Computed values

## ZrSi2 [Cmcm], added Cl atom, having taken the site of one Si, which it pushed off
PBEsol results
remark: not checked against measurements; a lower pair with a displaced host atom isn't counted; a host atom left its site as it relaxed
formation energy above that of the most favorable Cl site, at the Zr-rich extreme where the formation energy of a native defect falls to zero: 3.62 eV
formation energy above that of the most favorable Cl site, at the Si-rich extreme where the formation energy of a native defect falls to zero: 2.01 eV
E_f − E_f,min for Cl sites at mid-range chemical potentials: 2.71 eV